DFT results

Compound; Symmetry; Case; Method; Result
Sr2CaPBi; P4/mmm, #123; -; LDA; "shear modulus (Hill average) 25.77 GPa; Young's modulus (Hill average) 62.87 GPa; elastic constant C11 97.04 GPa; elastic constant C12 5.42 GPa; elastic constant C13 7.43 GPa; elastic constant C33 102.0 GPa"
ScSb2O4Cl; P4/mmm, #123; same cell size and shape as LuSb2O4Cl; PBEsol; "shear modulus (Hill average) 43.48 GPa; Young's modulus (Hill average) 109.0 GPa; elastic constant C11 180.8 GPa; elastic constant C12 101.5 GPa; elastic constant C13 24.01 GPa"
Sc-Rh-Zn compound Sc3Rh4Zn; R-3m, #166; -; PET-OMat-S (machine-learned potential); "shear modulus (Hill average) 58.74 GPa; Young's modulus (Hill average) 154.6 GPa; elastic constant C11 220.6 GPa; elastic constant C12 102.9 GPa; elastic constant C13 96.94 GPa; elastic constant C33 227.6 GPa"
Cd5SSeTe3; Cm, #8; -; PET-OMat-S (machine-learned potential); "shear modulus (Hill average) 14.24 GPa; Young's modulus (Hill average) 38.08 GPa; Poisson's ratio (Hill average) 0.337; longitudinal speed of sound in a polycrystal 3.288 km/s; transverse speed of sound in a polycrystal 1.631 km/s; elastic Debye temperature 170.3 K"
In2GaPAs2; Imm2, #44; -; MACE-MPA-0 (machine-learned potential); "shear modulus (Hill average) 26.46 GPa; Young's modulus (Hill average) 69.10 GPa; Poisson's ratio (Hill average) 0.306; Vickers hardness (empirical estimate) 3.995 GPa; longitudinal speed of sound in a polycrystal 4.345 km/s; transverse speed of sound in a polycrystal 2.298 km/s"
Ba4SnBr10 (barium tin bromide); I4/m, #87; -; PET-MAD-S 1.6 (machine-learned potential); "shear modulus (Hill average) 9.91 GPa; Young's modulus (Hill average) 26.65 GPa; elastic constant C11 48.32 GPa; elastic constant C12 20.33 GPa; elastic constant C13 16.99 GPa; elastic constant C33 52.25 GPa"
LaAu2InO4 (lanthanum gold indium oxide); C2/m, #12; -; SevenNet-l3i5 (machine-learned potential); "shear modulus (Hill average) 21.30 GPa; Young's modulus (Hill average) 59.63 GPa; Poisson's ratio (Hill average) 0.400; longitudinal speed of sound in a polycrystal 3.916 km/s; transverse speed of sound in a polycrystal 1.598 km/s; elastic Debye temperature 206.6 K"
chromium diphosphide; P-6m2, #187; -; vdW-DF; "shear modulus (Hill average) 67.63 GPa; Young's modulus (Hill average) 170.3 GPa; elastic constant C11 157.7 GPa; elastic constant C12 76.61 GPa; elastic constant C13 65.37 GPa; elastic constant C33 398.5 GPa"
Ga3PAsSb; P3m1, #156; P3m1 atomic arrangement with 25% mixed pairs; PET-MAD-S 1.6 (machine-learned potential); "shear modulus (Hill average) 38.10 GPa; Young's modulus (Hill average) 94.70 GPa; elastic constant C11 115.6 GPa; elastic constant C12 35.18 GPa; elastic constant C13 29.56 GPa; elastic constant C33 133.0 GPa"
ZrMnPd6; P4/mmm; -; PET-OMat-S (machine-learned potential); "shear modulus (Hill average) 65.10 GPa; Young's modulus (Hill average) 169.9 GPa; elastic constant C11 201.5 GPa; elastic constant C12 119.6 GPa; elastic constant C13 117.9 GPa; elastic constant C33 194.8 GPa"
Li3SbTe4; Cmmm; -; PET-MAD-S 1.6 (machine-learned potential); "shear modulus (Hill average) 19.76 GPa; Young's modulus (Hill average) 50.03 GPa; Poisson's ratio (Hill average) 0.266; longitudinal speed of sound in a polycrystal 3.417 km/s; transverse speed of sound in a polycrystal 1.931 km/s; elastic Debye temperature 217.0 K"
Ba3SSe2; P-3m1, #164; -; MACE-MPA-0 (machine-learned potential); "shear modulus (Hill average) 24.28 GPa; Young's modulus (Hill average) 61.30 GPa; elastic constant C11 73.67 GPa; elastic constant C12 25.66 GPa; elastic constant C13 29.86 GPa; elastic constant C33 69.29 GPa"
Mn2NiZnC; P4/mmm; -; PET-OMat-S (machine-learned potential); "shear modulus (Hill average) 78.46 GPa; Young's modulus (Hill average) 202.1 GPa; elastic constant C11 321.1 GPa; elastic constant C12 94.03 GPa; elastic constant C13 70.77 GPa; elastic constant C33 316.7 GPa"
Mg4SSe2Te; I-42m, #121; -; PBEsol; "shear modulus (Hill average) 14.73 GPa; Young's modulus (Hill average) 40.02 GPa; elastic constant C11 58.38 GPa; elastic constant C12 41.55 GPa; elastic constant C13 41.67 GPa"
zinc metaborate; I4/m, #87; -; MACE-MPA-0 (machine-learned potential); "shear modulus (Hill average) 35.48 GPa; Young's modulus (Hill average) 82.87 GPa; elastic constant C11 108.3 GPa; elastic constant C12 18.78 GPa; elastic constant C13 -36.57 GPa; elastic constant C33 283.6 GPa"
In4NAsSb2; P3m1, #156; -; PET-OMat-S (machine-learned potential); "shear modulus (Hill average) 9.01 GPa; Young's modulus (Hill average) 25.24 GPa; elastic constant C11 48.15 GPa; elastic constant C12 40.62 GPa; elastic constant C13 31.33 GPa; elastic constant C33 82.61 GPa"